Calculated properties

## ordered HgTe0.25S0.75 [No. 31]
r2SCAN+rVV10 results
per-atom electron population of the occupied S(3p) states: 5.0
band center ε_3p − EF of occupied S states: -2.95 eV

## YRhB4 [No. 55]
DFT (r2SCAN) results
per-atom electron population of the occupied Y(4d) states: 2.0
band center ε_4d − EF of occupied Y states: -4.41 eV
per-atom electron population of the occupied Rh(4d) states: 8.0
band center ε_4d − EF of occupied Rh states: -3.89 eV
per-atom electron population of the occupied B(2p) states: 2.5
band center ε_2p − EF of occupied B states: -4.81 eV

## Ca3IrIn3Sn2 [No. 189]
DFT (r2SCAN) results
per-atom electron population of the occupied Sn(5s) states: 1.5
band center ε_5s − EF of occupied Sn states: -7.16 eV
per-atom electron population of the occupied Sn(5p) states: 3.5
band center ε_5p − EF of occupied Sn states: -1.86 eV

## Sr2PtCuP2 [No. 187]
DFT (r2SCAN) results
per-atom electron population of the occupied Pt(5d) states: 9.2
band center ε_5d − EF of occupied Pt states: -3.42 eV
per-atom electron population of the occupied Cu(3d) states: 9.8
band center ε_3d − EF of occupied Cu states: -3.04 eV
per-atom electron population of the occupied P(3p) states: 4.4
band center ε_3p − EF of occupied P states: -3.03 eV

## La2Ta2O7F2 [C2/m]
DFT (r2SCAN) results
per-atom electron population of the occupied La(5d) states: 1.0
barycentre of the filled part of the La 5d band referenced to the valence band edge Ev: -2.98 eV
per-atom electron population of the occupied La(4f) states: 0.2
barycentre of the filled part of the La 4f band referenced to the valence band edge Ev: -2.08 eV
per-atom electron population of the occupied Ta(5d) states: 2.3
barycentre of the filled part of the Ta 5d band referenced to the valence band edge Ev: -3.65 eV

## LuScS2Br2 [No. 25]
r2SCAN+rVV10 results
per-atom electron population of the occupied Lu(5d) states: 1.9
per-atom electron population of the occupied Lu(4f) states: 14
barycentre of the filled part of the Lu 4f band referenced to the valence band edge Ev: -3.54 eV
per-atom electron population of the occupied Sc(3d) states: 1.6
per-atom electron population of the occupied S(3p) states: 4.8
barycentre of the filled part of the S 3p band referenced to the valence band edge Ev: -1.88 eV

## Mg5In2Sn2 [C2/m]
DFT (r2SCAN) results
per-atom electron population of the occupied Sn(5p) states: 3.7
band center ε_5p − EF of occupied Sn states: -2.75 eV

## Pd2Pt3In2 [No. 12]
DFT (r2SCAN) results
per-atom electron population of the occupied Pd(4d) states: 9.4
band center ε_4d − EF of occupied Pd states: -2.76 eV
per-atom electron population of the occupied Pt(5d) states: 9.1
band center ε_5d − EF of occupied Pt states: -3.05 eV
per-atom electron population of the occupied In(5s) states: 1.1
band center ε_5s − EF of occupied In states: -6.81 eV

## NpGa4 [No. 74]
DFT (r2SCAN) results
per-atom electron population of the occupied Np(6d) states: 2.8
band center ε_6d − EF of occupied Np states: -2.95 eV
per-atom electron population of the occupied Np(5f) states: 4.1
band center ε_5f − EF of occupied Np states: -1.09 eV
per-atom electron population of the occupied Ga(4s) states: 1.0
band center ε_4s − EF of occupied Ga states: -6.07 eV

## La2CuNiO6 [R-3]
r2SCAN+U results
per-atom electron population of the occupied La(5d) states: 1.1
band center ε_5d − EF of occupied La states: -2.96 eV
per-atom electron population of the occupied La(4f) states: 0.2
band center ε_4f − EF of occupied La states: -2.11 eV
per-atom electron population of the occupied Cu(3d) states: 9.0
band center ε_3d − EF of occupied Cu states: -4.20 eV

## La8PdPt5 [No. 82]
DFT (r2SCAN) results
per-atom electron population of the occupied Pt(5d) states: 8.9
band center ε_5d − EF of occupied Pt states: -3.65 eV

## Mg2AgAu4In [No. 166]
DFT (r2SCAN) results
per-atom electron population of the occupied Ag(4d) states: 9.9
band center ε_4d − EF of occupied Ag states: -4.80 eV
per-atom electron population of the occupied Au(5d) states: 9.8
band center ε_5d − EF of occupied Au states: -4.92 eV
per-atom electron population of the occupied In(5s) states: 1.4
band center ε_5s − EF of occupied In states: -6.28 eV

## Sr2Ru2Ge2N [No. 12]
DFT (r2SCAN) results
per-atom electron population of the occupied N(2p) states: 4.1
band center ε_2p − EF of occupied N states: -5.41 eV

## YRh2Al [Fm-3m]
DFT (r2SCAN) results
per-atom electron population of the occupied Y(4d) states: 2.2
band center ε_4d − EF of occupied Y states: -3.25 eV
per-atom electron population of the occupied Rh(4d) states: 8.4
band center ε_4d − EF of occupied Rh states: -2.84 eV
per-atom electron population of the occupied Al(3p) states: 2.0
band center ε_3p − EF of occupied Al states: -3.43 eV

## MgCo2Ga2 [No. 127]
DFT (r2SCAN) results
per-atom electron population of the occupied Co(3d) states: 8.0
band center ε_3d − EF of occupied Co states: -2.04 eV
per-atom electron population of the occupied Ga(4s) states: 1.2
band center ε_4s − EF of occupied Ga states: -7.29 eV
per-atom electron population of the occupied Ga(4p) states: 2.7
band center ε_4p − EF of occupied Ga states: -3.88 eV

## SrAg6Al4 [No. 187]
DFT (r2SCAN) results
per-atom electron population of the occupied Ag(4d) states: 9.8
band center ε_4d − EF of occupied Ag states: -5.47 eV
per-atom electron population of the occupied Al(3p) states: 2.6
band center ε_3p − EF of occupied Al states: -3.09 eV

## Y3Ni2Sn3 [No. 63]
DFT (r2SCAN) results
per-atom electron population of the occupied Y(4d) states: 2.1
band center ε_4d − EF of occupied Y states: -2.22 eV
per-atom electron population of the occupied Ni(3d) states: 8.9
band center ε_3d − EF of occupied Ni states: -1.83 eV
per-atom electron population of the occupied Sn(5s) states: 1.4
band center ε_5s − EF of occupied Sn states: -7.84 eV

## Ce4TiO4Se4 [C2/m]
DFT (r2SCAN) results
per-atom electron population of the occupied O(2p) states: 4.7
band center ε_2p − EF of occupied O states: -4.89 eV
per-atom electron population of the occupied Se(4p) states: 4.6
band center ε_4p − EF of occupied Se states: -2.80 eV

## Tm(OH)2Cl [No. 11]
r2SCAN+rVV10 results
per-atom electron population of the occupied Cl(3p) states: 5.5
barycentre of the filled part of the Cl 3p band referenced to the valence band edge Ev: -1.48 eV

## Y6InSe5 [C2/m]
r2SCAN+rVV10 results
per-atom electron population of the occupied Y(4d) states: 2.1
per-atom electron population of the occupied In(5s) states: 1.2
band center ε_5s − EF of occupied In states: -5.85 eV
per-atom electron population of the occupied In(5p) states: 2.6
band center ε_5p − EF of occupied In states: -1.47 eV
per-atom electron population of the occupied Se(4p) states: 4.6

## La2Pt4ZnAl3 [P-4m2]
DFT (r2SCAN) results
per-atom electron population of the occupied La(5d) states: 2.1
band center ε_5d − EF of occupied La states: -2.76 eV
per-atom electron population of the occupied La(4f) states: 0.2
band center ε_4f − EF of occupied La states: -2.22 eV
per-atom electron population of the occupied Pt(5d) states: 9.1
band center ε_5d − EF of occupied Pt states: -3.73 eV

## AmV(PO4)2 [No. 12]
r2SCAN+U results
per-atom electron population of the occupied Am(6d) states: 1.0
barycentre of the filled part of the Am 6d band referenced to the valence band edge Ev: -5.18 eV
per-atom electron population of the occupied Am(5f) states: 6.2
barycentre of the filled part of the Am 5f band referenced to the valence band edge Ev: -0.80 eV
per-atom electron population of the occupied V(3d) states: 3.1
barycentre of the filled part of the V 3d band referenced to the valence band edge Ev: -2.28 eV

## RbKCdF4 [No. 107]
DFT (r2SCAN) results
per-atom electron population of the occupied F(2p) states: 5.8
barycentre of the filled part of the F 2p band referenced to the valence band edge Ev: -1.73 eV

## NbIrPd [No. 63]
DFT (r2SCAN) results
per-atom electron population of the occupied Nb(4d) states: 4.1
band center ε_4d − EF of occupied Nb states: -3.30 eV
per-atom electron population of the occupied Ir(5d) states: 7.9
band center ε_5d − EF of occupied Ir states: -3.33 eV
per-atom electron population of the occupied Pd(4d) states: 9.2
band center ε_4d − EF of occupied Pd states: -3.47 eV

## K2Cu2PdCl6 [No. 12]
r2SCAN+rVV10 results
per-atom electron population of the occupied K(3p) states: 6.0
barycentre of the filled part of the K 3p band referenced to the valence band edge Ev: -13.29 eV
per-atom electron population of the occupied Cu(3d) states: 9.7
barycentre of the filled part of the Cu 3d band referenced to the valence band edge Ev: -1.00 eV
per-atom electron population of the occupied Pd(4d) states: 8.9
barycentre of the filled part of the Pd 4d band referenced to the valence band edge Ev: -2.62 eV

## Ce6Pa4O19 [No. 8]
DFT (r2SCAN) results
per-atom electron population of the occupied Pa(5f) states: 1.5
band center ε_5f − EF of occupied Pa states: -4.80 eV
per-atom electron population of the occupied O(2p) states: 4.7
band center ε_2p − EF of occupied O states: -5.08 eV

## K2Na2ThO4 [C2/m]
DFT (r2SCAN) results
per-atom electron population of the occupied K(3p) states: 6.0
barycentre of the filled part of the K 3p band referenced to the valence band edge Ev: -12.75 eV
per-atom electron population of the occupied Th(6d) states: 1.5
barycentre of the filled part of the Th 6d band referenced to the valence band edge Ev: -1.90 eV
per-atom electron population of the occupied Th(5f) states: 0.7
barycentre of the filled part of the Th 5f band referenced to the valence band edge Ev: -0.87 eV

## YAgSn [No. 186]
DFT (r2SCAN) results
per-atom electron population of the occupied Sn(5p) states: 3.3
band center ε_5p − EF of occupied Sn states: -2.64 eV

## VNi6 [No. 166]
DFT (r2SCAN) results
per-atom electron population of the occupied V(3d) states: 3.9
band center ε_3d − EF of occupied V states: -2.73 eV
per-atom electron population of the occupied Ni(3d) states: 8.8
band center ε_3d − EF of occupied Ni states: -1.98 eV

## Sc4CoCu2Zn [R-3m]
DFT (r2SCAN) results
per-atom electron population of the occupied Sc(3d) states: 2.0
band center ε_3d − EF of occupied Sc states: -1.76 eV
per-atom electron population of the occupied Co(3d) states: 7.9
band center ε_3d − EF of occupied Co states: -1.89 eV
per-atom electron population of the occupied Cu(3d) states: 9.7
band center ε_3d − EF of occupied Cu states: -3.31 eV

## SrSO4 (strontium sulphate) [No. 181]
DFT (r2SCAN) results
per-atom electron population of the occupied S(3p) states: 1.2
barycentre of the filled part of the S 3p band referenced to the valence band edge Ev: -5.86 eV
per-atom electron population of the occupied O(2p) states: 5.0
barycentre of the filled part of the O 2p band referenced to the valence band edge Ev: -2.54 eV

## Ba6IrTe2I3 [C2/m]
r2SCAN+rVV10 results
per-atom electron population of the occupied Te(5p) states: 5.4
band center ε_5p − EF of occupied Te states: -3.43 eV
per-atom electron population of the occupied I(5p) states: 5.7
band center ε_5p − EF of occupied I states: -5.28 eV